First-principles data

r²SCAN+rVV10 run on Si(110) on top of Ga2AsP(100) [zincblende (110)], lattice match 3 (remark: this method missed its lab check) finished: valence band offset of Si with respect to Ga2AsP = 0.05 eV, conduction band offset of Si with respect to Ga2AsP = -0.59 eV
a dielectric-dependent hybrid + spin-orbit coupling run on KSb0.5Ta0.5O3/YLuO3 heterojunction, (001) orientation, at the in-plane lattice constant of KSb0.5Ta0.5O3 finished: valence band offset of KSb0.5Ta0.5O3 with respect to YLuO3 = -0.674 eV, calculated Eg(KTa0.5Sb0.5O3) = 5.050 eV, calculated Eg(YLuO3) = 6.331 eV
r²SCAN+rVV10 with HSE06 band edges run on Pd(001) bonded to TiO2-terminated SrTiO3(001) finished: Ec − EF at the interface = 0.81 eV
r2SCAN meta-GGA run on Y3Si5 contact to InAlP2(001) finished: interface energy per unit area = -0.32 J/m²
r²SCAN+rVV10 with HSE06 band edges run on MoTeSe/W0.75Mo0.25S2 bilayer finished: conduction band offset of MoTeSe with respect to W0.75Mo0.25S2 = -0.249 eV
r²SCAN+rVV10 with HSE06 band edges run on YPO4(100) on top of SrZnO2(001) finished: valence band offset of YPO4 with respect to SrZnO2 = -0.31 eV, conduction band offset of YPO4 with respect to SrZnO2 = 3.70 eV
r²SCAN with HSE06 band edges run on Ag contact to AlGaSb2(001) (remark: this method failed a lab check: a barrier's change between two contacts on one III–V crystal; this method failed a lab check: a barrier's change between two nitrides or other such compounds on Si or Ge) finished: Ec − EF at the interface = 0.54 eV, EF − Ev at the interface = 0.30 eV
r²SCAN+rVV10 run on NiAs(10-10) on cubic GeTe(110) finished: shortest nearest-neighbor distance across the interface = 2.46 Å, interface dipole = 0.34 eV
r²SCAN+rVV10 run on AgGaS2(101) on CuGaSe2(101) finished: interfacial separation energy per unit area = 1.31 J/m², distance between the closest film and substrate atoms = 2.27 Å, interface dipole = 0.25 eV
r²SCAN+rVV10 with HSE06 band edges run on Sr2Ta2O7(010) on top of TiCoSb(110) finished: valence band offset of Sr2Ta2O7 with respect to TiCoSb = -3.52 eV, conduction band offset of Sr2Ta2O7 with respect to TiCoSb = -0.56 eV
r²SCAN with HSE06 band edges run on TiSi contact to diamond(110) (remark: this method failed its lab check) finished: Ec − EF at the interface = 4.16 eV, EF − Ev at the interface = 1.13 eV
r²SCAN+rVV10 run on Nb3S4(10-10) on BeS(110) finished: shortest nearest-neighbor distance across the interface = 2.10 Å, interface dipole = -0.42 eV
r²SCAN+rVV10 with HSE06 band edges run on ErNiSb(110) contacted by Ru(10-10) (remark: this method failed a lab check: a barrier's change between two metals on one substrate; 4f levels left out) finished: Ec − EF at the interface = 0.25 eV, EF − Ev at the interface = 0.15 eV
r²SCAN+rVV10 with HSE06 band edges run on BiOF(001) on top of AlInAs2(001) [zincblende (100)] finished: valence band offset of BiOF with respect to AlInAs2 = -3.24 eV
r²SCAN+rVV10 run on InGaAs2(100) [zincblende (110)] on Ca2Ta2O7(110) finished: work of separation (WoS) = 0.41 J/m², shortest nearest-neighbor distance across the interface = 1.92 Å, interface dipole = 1.66 eV
r²SCAN+rVV10 run on ZrRu(110) on AlInP2(112) [zincblende (110)] finished: shortest nearest-neighbor distance across the interface = 2.42 Å, interface dipole = -0.14 eV
r²SCAN+rVV10 run on PrMg2(111) on MgPSe3(0001) (remark: this method failed a lab check: work of separation) finished: work of separation (WoS) = 2.31 J/m²
HSE06 + spin-orbit coupling run on Al0.875Ga0.125As/Al0.6875Ga0.3125As on GaAs(001) finished: conduction band offset of Al0.6875Ga0.3125As with respect to Al0.875Ga0.125As = 0.102 eV, valence band offset of Al0.875Ga0.125As with respect to Al0.6875Ga0.3125As = -0.113 eV, calculated Eg(Al0.875Ga0.125As) = 1.965 eV, calculated Eg(Al0.6875Ga0.3125As) = 1.954 eV
r²SCAN+rVV10 run on Cr(100)/1L GaSe junction (remark: the sheet didn't stay whole) finished: work of separation without relaxation = 4.493 J/m², vertical separation dz at the interface = 1.802 Å, work function Φ of the contact = 4.141 eV, vacuum-level shift ΔE_vac upon sheet adsorption = 0.859 eV
a dielectric-dependent hybrid + spin-orbit coupling run on β-Ga1.5Al0.5O3/β-Al0.5In0.25Ga1.25O3 heterojunction, (001) orientation, at the in-plane lattice constant of β-Ga2O3 finished: conduction band offset of β-Al0.5In0.25Ga1.25O3 with respect to β-Ga1.5Al0.5O3 = -0.204 eV, calculated Eg(β-Ga1.5Al0.5O3) = 5.391 eV, calculated Eg(β-Al0.5In0.25Ga1.25O3) = 5.159 eV
r²SCAN+rVV10 with HSE06 band edges run on NaCl(110) on top of BaGeF6(11-20) finished: valence band offset of NaCl with respect to BaGeF6 = 2.90 eV, conduction band offset of NaCl with respect to BaGeF6 = 1.03 eV
r²SCAN+rVV10 with HSE06 band edges run on Pnma BaCl2(101) on P21/c ZrO2(110) finished: valence band offset of BaCl2 with respect to ZrO2 = -0.96 eV, conduction band offset of BaCl2 with respect to ZrO2 = 0.09 eV
r²SCAN+rVV10 run on LaRh(001) on Cu2GeSe3(010) finished: shortest nearest-neighbor distance across the interface = 2.41 Å, interface dipole = -1.54 eV
r2SCAN meta-GGA run on In_Ge at the NiGe(010)/Ge(001) interface, 1.55×10¹⁴ per cm² (remark: the Fermi level reaches a band edge; an idealized interface; this method failed its lab check) finished: Schottky barrier height for electrons, φBn = 0.38 eV, valence-band Schottky barrier = -0.02 eV
r2SCAN meta-GGA run on Ca contact to BAs(001) finished: interface energy per unit area = -2.12 J/m²
r²SCAN+rVV10 with HSE06 band edges run on AlP(100) on top of TaVO5(100) finished: valence band offset of AlP with respect to TaVO5 = 2.28 eV, conduction band offset of AlP with respect to TaVO5 = 1.05 eV
r²SCAN with HSE06 band edges run on YPt2 contact to AlGaSb2(110) (remark: this method failed its lab check) finished: Ec − EF at the interface = 0.50 eV, EF − Ev at the interface = 0.35 eV
r²SCAN+rVV10 run on trigonal Si3N4(10-10) on Ta(110) (remark: this method missed its lab check) finished: out-of-plane high-frequency dielectric constant of the film = 4.07
r²SCAN+rVV10 with HSE06 band edges run on Zn(0001) bonded to baddeleyite-structured HfO2(−111) finished: Ec − EF at the interface = 1.64 eV
r²SCAN+rVV10 with HSE06 band edges run on BaSrTi2O6(110) [perovskite (100)] on top of Ba2NF(10-14) finished: valence band offset of BaSrTi2O6 with respect to Ba2NF = -1.99 eV, conduction band offset of BaSrTi2O6 with respect to Ba2NF = -0.52 eV
r²SCAN+rVV10 run on Pbam PbZrO3(001), distorted by relaxation, on Fm-3m TiC(100) (remark: it rests on a soft mode; this method missed its lab check) finished: film's out-of-plane static permittivity = 90.5
r²SCAN+rVV10 run on ZrC(100) on Ni(100) finished: work of separation (WoS) = 3.42 J/m², shortest nearest-neighbor distance across the interface = 2.33 Å, contact potential difference = -0.81 eV